Computed values

GGA-PBE gives a (100)-oriented surface of Ta5VC6 (C2/m, No. 12) (19.8-Å-thick slab) a density of electronic states g(E) within roughly 0.2 eV on either side of the Fermi level of 0.308 states/eV per atom.